rhombohedral Nb1 O24 P6 Sb3 (#146) / DFT (r2SCAN) / ordinary index of refraction no (E ⊥ c): 1.798 / index of refraction for c-polarized light: 1.772
In2Te2Se (Cc) / DFT (r2SCAN) / index of refraction for b-polarized light: 2.804 / refractive index with the optical electric field at polar angle 44° from the z-axis and azimuthal angle 0° from the x-axis: 2.835 / refractive index with the optical electric field at polar angle 46° from the z-axis and azimuthal angle 180° from the x-axis: 2.888
tetragonal Ag1 Al1 Ge1 Te4 (#82) / DFT (r2SCAN) / ordinary index of refraction no (E ⊥ c): 3.177 / index of refraction for c-polarized light: 3.220
orthorhombic La4 O4 S3 (#38) / DFT (r2SCAN) / n (E ∥ a): 2.537 / index of refraction for b-polarized light: 2.231 / index of refraction for c-polarized light: 2.154